Computed values

| compound | case | method | remark | result |
|---|---|---|---|---|
| GaN(0001) with a mixed termination of 75% Ga–NH2 and 25% Ga–NH3 | etch step *Ga + *NH2 + HF(g) → *Ga-F + NH3(g) (HF turning NH2 into NH3), periodic surface cell, 1.05 nm² in area | r2SCAN+rVV10 | the polar slab has an unscreened field; the saddle covers only a later part of the step | Bader charge on the reacting N atom in the transition state -1.32 e; Bader charge on the reacting F atom in the transition state -0.83 e; Bader charge on the reacting H atom in the transition state 0.52 e |
| LaScO3 crystallized in a perovskite lattice | Pnma phase, (110) film biaxially strained by +2%, pseudocubic setting with a ≤ b | r2SCAN+rVV10 | not checked against measurements | lattice constant a 4.040 Å; b lattice parameter 4.040 Å; lattice constant c 4.122 Å; cell volume divided by the number of formula units 67.21 Å^3; mean angle subtended at a shared anion by adjacent octahedral cations 148.4 deg; largest deviation of α, β or γ from 90° 2.4 deg |
| monoclinic HfO2(010) between W(110) electrodes with 5.6 more O per nm² | O atom (bonded to 2 Hf at 2.00 to 2.06 Å and 1 W at 2.01 Å; 1.9 Å into the monoclinic HfO2(010) from the electrode's outer plane) in a stack | DFT-r2SCAN | one small model of the interface | Bader charge on O in the ground state -1.29 e; electron gain Δn at the core-hole site (bands within ~1 eV of E_F) -0.04 |
| 4-atom Mo nucleus on a Cu(100) substrate | adsorption only, no surface reaction | r2SCAN+rVV10 | this method missed its lab check | energy of the heaped or upright form less the flat-lying form 1.78 eV |